* Li₈SO₃ in Pm3̄m, #221: GGA-PBEsol (remark: doubtful: the cell and its end members may not have kept one structure) energy of mixing from Li2O and Li2S in the Fm-3m structure 111.9 meV/atom